DFT results

compound; system; theory; remark; Ni 2p3/2 BE shift from the substrate signal [eV]
clean NiSi(010) (Pnma setting, b the shortest axis); "surface Ni atom (bonded to 5 Si, and to I and Ti of the adsorbate; level with the adsorbate-free surface's top heavy atom) beside intact adsorbed TiI4, coverage = 0.89/nm2"; PBEsol ΔSCF on r2SCAN+rVV10 geometries; "its lab check passed, but had no case like this; the thin slab distorts; the surface is metastable, as it has a lower form; partly dissociated, with a bond stretched by over 18%; at best metastable, as a reacted form is lower"; -0.95
adsorbate-free Ni(111); "surface Ni atom (bonded to 9 Ni, and to C of the adsorbate; 0.1 Å above the adsorbate-free surface's top heavy atom) beside the adsorbed product of the step ZnEt2 → ZnEt* + Et*, coverage = 1.20/nm2"; PBEsol ΔSCF on r2SCAN+rVV10 geometries; "its lab check passed, but had no case like this; the product may have lower forms; about the mean of a spin-split line"; -0.07